DFT results

NaZnAs (P-6m2, no. 187)
functional: HSE06
theoretical VBM–CBM gap: 0.8 eV